First-principles data

| Compound | Symmetry | Case | Theory | Remark | Result |
|---|---|---|---|---|---|
| Nb3VSe10 | Pm, no. 6 | +2% biaxial strain parallel to (001) | BEEF-vdW | - | energy relative to the unstrained cell 4.698 meV/atom; mean in-plane stress, positive in tension 1.311 GPa |
| Li2RaGeSe4 | I-42m, no. 121 | ε = -2.4% along [100], all other strain components zero | PET-MAD-S 1.6 (machine-learned potential) | - | energy relative to the unstrained cell 2.798 meV/atom; uniaxial stress, positive in tension -1.433 GPa |
| AgCu4NiSn2 | Pmm2 | -1% uniaxial strain along [010] | MACE-MPA-0 (machine-learned potential) | - | energy relative to the unstrained cell 0.344 meV/atom; uniaxial stress, positive in tension -0.752 GPa |
| MnFe2Si | Fm-3m | +1.5% biaxial strain in the (001) plane | MS-B86bl | doubtful: the reference from which the result counts may be unsound | energy relative to the unstrained cell -8.137 meV/atom |
| Cd2Al2SiGeO8F2 | C2, no. 5 | ε = -2.4% along [010], all other strain components zero | PET-OMAD-S (machine-learned potential) | - | energy relative to the unstrained cell 5.981 meV/atom; uniaxial stress, positive in tension -7.399 GPa |
| Zn3STe2 | C222, no. 21 | -0.75% biaxial strain parallel to (001) | PBEsol | - | energy relative to the unstrained cell 0.733 meV/atom; mean in-plane stress, positive in tension -0.694 GPa |
| inverse perovskite Sr3GeO | Pnma, no. 62 | uniaxial [010] strain of -1.2% | r²SCAN | - | energy relative to the unstrained cell 1.118 meV/atom; uniaxial stress, positive in tension -1.100 GPa |
| Rb3SbF6 | R3, no. 146 | (0001) biaxial strain, ε∥ = +2%, ε⊥ = 0 | r²SCAN | - | energy relative to the unstrained cell 2.558 meV/atom; mean in-plane stress, positive in tension 1.345 GPa |